Simulation summary

## TiW2Al5 (P4/mmm)
r2SCAN meta-GGA results
density of states within about 0.2 eV of the Fermi level: 0.536 states/eV per atom

## TaFe₄Zn (F4̄3m)
SOGGA11 results
density of states within about 0.2 eV of the Fermi level: 0.813 states/eV per atom
spin polarisation near the Fermi level: 1.42 %
largest spin moment on one atom: 1.568 μB

## Zn8SeS3Te4 (C2)
r2SCAN meta-GGA results
energy of formation: -0.72 eV per atom

## TiReS₃Se (R3m)
optB88-vdW results
net moment: 0.05 μB per atom